1. β-Si$_{3}$N$_{4}$(0001) with no adsorbed species, band of the antisymmetric Si-N stretch of N bonded to Hf and two Si (mixed with the Hf-N stretch of N bonded to Hf and two Si; one mode per cell) at the reacting site after the step Hf(NEtMe)4 → Hf(NEtMe)3* + NEtMe*, lateral cell size 1.5 nm²: r²SCAN+rVV10 (remark: the product may have lower forms) mean length of the stretching bonds 1.749 Å, Cartesian force constant between the bond's two atoms (along the bond) 13.8 eV/Å², share of the named motion in the band 47 %
2. one iridium atom incorporated on the nickel sublattice of NiAl at 4.2 Å below the Al/Ni-terminated (110) face: r²SCAN+rVV10 on rescaled rev-vdW-DF2 geometries (remark: the same calculation in rev-vdW-DF2 missed its lab check on pure metals) substitution energy (Ir taken from solid Ir, Ni returned to ferromagnetic solid Ni) -0.54 eV
3. water-solvated [CoF(OH)(H$_{2}$O)$_{4}$] complex, geometry: octahedral, multiplicity: 4: ωB97M-V/SMD//B3LYP-D4 with no outer waters HOMO energy -9.133 eV, LUMO energy (may be a diffuse state) 0.582 eV, continuum solvation energy -173.5 kJ/mol, dipole moment 5.31 D
4. clean TiN(100) surface, inhibitor layer of butyl(dimethylamino)dimethylsilane (bound by SiMe2(nBu)(NMe2) → SiC8H20N* + ½ H2), lateral cell area: 1.78 nm²: optB88-vdW//r²SCAN+rVV10 (remark: r2SCAN+rVV10 missed its lab check on layers' densities and losses; this layer may not form) saturation coverage (until sites run out or further molecules gain over 0.5 eV less than the first) 2.2 molecules per nm²
5. gaseous Fe(acac)2, acac: acetylacetonato: PBE0-D3(BJ) energy of the triplet relative to the quintet 73.1 kJ/mol
6. a Ga dangling bond (backed by three N) near the interface of SiO2 on the polar faces of GaN, 0.7 Å into the GaN from interface 1, the Ga face, (0001), of GaN against SiO2, total charge 0, reaction: among the atoms of Ga• + HF, a step that breaks N-Ga, Ga-F and O-H and forms Ga-H, Ga-F and Ga-O: LC-ωPBE (remark: one path at one site in one model; not checked against measurements) energy of the initial state relative to the neutral dangling bond alone and HF in the gas -1.34 eV, energy of the final state relative to the neutral dangling bond alone and HF in the gas -0.05 eV, reaction energy from separated reactants to separated products 0.50 eV
7. amorphous In-Ga-O with In:Ga = 3:1, In atom (bonded to 6 O; 3.46 Å from the defect) at interstitial H (charge -1; as H on metal; nearest metals In at 1.8 Å, In at 2.1 Å, In at 3.1 Å, In at 3.5 Å and In at 3.7 Å): r²SCAN (remark: such values missed their lab check, which had only other elements; a learned potential made the glass; usually not the lowest form at this charge) quadrupole coupling C_Q of ¹¹⁵In -226 MHz, field-gradient asymmetry η 0.82
8. β-Ga2O3 (C2/m) with Sc on 1.67% of the Ga sites (6.3×10²⁰ cm⁻³), periodic array of neutral dopants, site beside 6 O, at the undoped r2SCAN lattice, no spin-orbit coupling: r²SCAN (remark: the same calculation in HSE06 missed its lab check) computed change in the band gap on doping (between the host-like band edges) 0.065 eV
9. Cu in place of one Pd atom 3.9 Å below the Pd(100) surface: rev-vdW-DF2 (remark: this method missed its lab check on pure metals) substitution energy (Cu taken from solid Cu, Pd returned to solid Pd) -0.26 eV
10. free pair of neutral fluorine and potassium atoms, energetically lowest electronic state obtained: scalar-relativistic r²SCAN energy of the next electron configuration found above the lowest (0.125 Å apart) 0.34 eV, energy of the next electron configuration found above the lowest (0.15 Å apart) 0.79 eV, energy of the next electron configuration found above the lowest (0.2 Å apart) 0.83 eV, energy of the next electron configuration found above the lowest (0.25 Å apart) 0.63 eV, energy of the next electron configuration found above the lowest (0.3 Å apart) 0.98 eV, energy of the next electron configuration found above the lowest (0.4 Å apart) 0.94 eV
11. surface dissociation step C$_{2}$H$_{2}$(ad) → 2 CH(ad) on molybdenum(321): RPBE//rev-vdW-DF2 (remark: not checked against measurements) reaction energy (each species adsorbed separately) 0.33 eV
12. extra Al atom in low-density amorphous SiO$_{2}$, lowest-energy site per supercell, averaged over supercells: HSE06 on r²SCAN geometries (remark: not checked against measurements; the glass is a bond-switching model; charge or spin leaves the guest in some cells) transition level above valence band (+2/+1) 2.09 eV
13. H interstitial near the amorphous Al$_{2}$O$_{3}$/amorphous InGaZnO$_{4}$ interface, 5.2 Å inside a-Al$_{2}$O$_{3}$ from interface 2, coordinated by 1 O (q = +1) or 3 Al (q = -1), E$_{F}$ = E$_{V}$ of a-InGaZnO$_{4}$, H$_{2}$ molecule reference: HISS (remark: one site in one model; not checked against measurements) formation energy (charge +1) -3.77 eV, formation energy (charge 0) 2.55 eV
14. amorphous indium gallium zinc oxide with an atomic ratio of In:Ga:Zn = 1:1:2, 16 O atoms (those within 4 Å of the defect) at an O vacancy holding one H (charge -1; as H on metal; the missing O was bonded to 1 In and 2 Zn; nearest metals Zn at 1.6 Å, Zn at 1.9 Å, In at 2.0 Å, Zn at 3.0 Å and Zn at 3.1 Å): r²SCAN (remark: not checked against measurements; a learned potential made the glass; it may ionize in a larger cell; metals trap two of the electrons, and in HSE06 such forms are almost never as stable as charge +1; without the cell's charged background, about 0.2 eV higher per unit of positive charge) mean initial-state O 1s binding-energy shift (relative to the same atoms without the defect) -0.11 eV
15. Si(100)-(2×1), with one H on each dimer atom, O atom (in C11H21O2; bonded to H and C; donating an H bond to O) of reacted 2,2,6,6-tetramethyl-3,5-heptanedione (enol) (turned into C11H21O2 (with H from the slab, on Si)), coverage 0.42 per nm²: PBEsol ΔSCF on r²SCAN+rVV10 geometries (remark: not checked against measurements; other products may be lower) core-level O 1s binding-energy shift (relative to O bonded to H and C in gaseous Hthd) -1.10 eV
16. gas-phase ligand exchange between TiCl$_{4}$ and AlI$_{3}$ to form TiCl$_{3}$I and AlClI$_{2}$: collision-limit rate theory on PW6B95-D3(BJ)//ωB97X-D3(BJ) (remark: not checked against measurements; no saddle was found, and the real rate may be far lower) log10 of an upper bound on the rate constant in cm³ molecule⁻¹ s⁻¹ (100 °C, high-pressure limit) -9.7, log10 of an upper bound on the rate constant in cm³ molecule⁻¹ s⁻¹ (200 °C, high-pressure limit) -9.7, log10 of an upper bound on the rate constant in cm³ molecule⁻¹ s⁻¹ (300 °C, high-pressure limit) -9.7, log10 of an upper bound on the rate constant in cm³ molecule⁻¹ s⁻¹ (400 °C, high-pressure limit) -9.6
17. monoclinic ZrO2 (P21/c), interstitial C, charge +3, spin 1/2, about C1 symmetry, nucleus: O with 1 C at 1.35 Å and 3 Zr at 2.21 to 2.35 Å, 1.35 Å from the atom with the most spin: r²SCAN on HSE06 geometries (remark: this charge is never the stable one; in a test radical the isotropic part was over 25% off the all-electron value) isotropic ¹⁷O hyperfine coupling a -42.4 MHz, axial ¹⁷O hyperfine coupling b (A∥ = a + 2b) -18.1 MHz
18. Cu(100), with half a layer of Cl in fourfold hollows (c(2×2)), reaction BuSH → SBu* + H* (by S-H scission, on the surface's metal atoms; BuSH = butanethiol), lateral cell area: 1.01 nm²: RPBE//r²SCAN+rVV10 (remark: not checked against measurements; other bonds change too) reaction energy (from the separated reactants to the adsorbed products) 2.19 eV
19. cubic yttrium(III) oxide (Ia-3), V$_{\mathrm{O}}$-Si$_{\mathrm{Y}}$, most favourable atomic arrangement for each defect charge: r²SCAN (remark: not checked against measurements) relaxation volume (charge +1, Fermi level at the valence band top) -9.0 Å³, relaxation volume (charge +1, Fermi level at the conduction band bottom) -4.6 Å³, slope of the formation energy with tensile biaxial strain in the (001) plane (charge +1, Fermi level at the valence band top, minimum over orientations) 38 meV/%, slope of the formation energy with tensile biaxial strain in the (001) plane (charge +1, Fermi level at the valence band top, maximum over orientations) 105 meV/%, slope of the formation energy with tensile strain under uniaxial stress along [110] (charge +1, Fermi level at the valence band top, minimum over orientations) 4 meV/%, slope of the formation energy with tensile strain under uniaxial stress along [110] (charge +1, Fermi level at the valence band top, maximum over orientations) 62 meV/%
20. aqueous conversion of [Sn(C2H3N3)(OH)(H2O)2]⁺ (distorted seesaw, singlet, ligand bound by 1 ring N, protonated at ring N) to [Sn(C2H3N3)(OH)(H2O)]⁺ (trigonal pyramidal, singlet, ligand bound by 1 ring N, protonated at ring N), balanced by liquid water; ligand, in any protonation state: 1,2,4-triazole: r²SCAN-D4/SMD//B3LYP-D4 with no outer waters (remark: not checked against measurements) standard Gibbs energy change at 25 °C -2.9 kJ/mol
21. reaction RuCl(NH$_{2}$)(g) + e⁻ → RuCl(g) + NH$_{2}$⁻(g): r²SCAN-D4//ωB97X-D3(BJ) (remark: not checked against measurements) thermochemical threshold energy at 0 K 2.65 eV
22. NF$_{3}$ on hydroxylated monoclinic HfO$_{2}$(-111) with 2.3 terminal and 2.3 bridging OH per nm², coverage 0.76 per nm², reacted: split into NF (on O) and 2 × F (on Hf), 2 F-N bonds opened: HSE06-D3//r²SCAN+rVV10 (remark: not checked against measurements; other products may be lower) reactive adsorption energy from the gas (negative if exothermic) -4.09 eV
23. the gas-phase dissociative ionization e⁻ + BCl2(AsH3) → BCl2 + AsH3⁺ + 2 e⁻: r²SCAN-D4//ωB97X-D3(BJ) (remark: not checked against measurements) thermochemical threshold energy at 0 K 10.18 eV
24. H-terminated Si$_{0.5}$Ge$_{0.5}$(100)-(2×1) with one H per dimer atom, etch step (*GeH)(*Si)2Si(OH) + H2O(g) → (*Si)2Si(OH)2 + *GeH2 (H2O breaking the Si-Ge dimer bond), initial coordination shell of Si: O at 1.66 Å, two Si at 2.35 and 2.36 Å, Ge at 2.47 Å, rupture of the 2.47 Å bond, supercell area 1.22 nm²: RPBE//r²SCAN+rVV10 (remark: r2SCAN+rVV10 missed its lab check on barriers; one random arrangement of the alloy) activation barrier (from the adsorbed state) 1.37 eV, transition-state energy (relative to the separated reactants) 1.22 eV, reverse barrier 1.57 eV